r2SCAN+U gives AgCo2GaF8 (C2/m) a nearest-neighbour Ga–F distance of 1.88 Å, a nearest-neighbour Co–F distance of 2.01 Å and a nearest-neighbour Ag–F distance of 2.24 Å.
r2SCAN+rVV10 predicts that CaSn2Te3 (Immm) has a bulk elastic modulus of 45 GPa.
r2SCAN gives BaPtSn (P213) (remark: metallic, and in good metals electrons carry most of the heat) an electronic contribution to the thermal conductivity at 300 K (Wiedemann–Franz law) of 18 W m⁻¹ K⁻¹, a Pugh's ratio B/G of 3.25, a longitudinal wave velocity of 3.14 km/s, a sound velocity v_T (shear mode) of 1.47 km/s, an average acoustic velocity of 1.65 km/s, a Debye temperature T_D of 158 K and a minimum lattice contribution to the thermal conductivity of 0.35 W m⁻¹ K⁻¹.
r2SCAN predicts that Yb2Zn17 (R-3m) has an enthalpy of formation of -0.24 eV per atom.
r2SCAN gives Ca2MgIr4Sn3 (P-4m2) a calculated bandgap of 0.00 eV.
r2SCAN predicts that U2Mn2C3 (C2/m) has a calculated bandgap of 0.00 eV.
HSE06 gives RbTlCu2I4 (I222) a calculated bandgap of 3.68 eV.
r2SCAN predicts that Fe5Ir4 (I4/mmm) has a d ln M/d ln V of 0.77 and a bulk modulus of elasticity of 228 GPa.